First-principles data

According to GGA-PBE, Co2 Fe3 In1 Ir2 [Pmmm] has a density of states within about 0.4 eV of the Fermi level of 0.764 states/eV per atom, a spin polarisation near the Fermi level of -48.67 % and a largest spin moment on one atom of 2.908 μB.